DFT results

| Formula | Space group | Theory | Magnitude of CQ(N) [MHz] | N NQR frequency ν_NQR (highest line) [MHz] |
|---|---|---|---|---|
| tetragonal Y2CoIrB2N2 | P-4m2 | DFT-r2SCAN | 0.156 | 0.135 |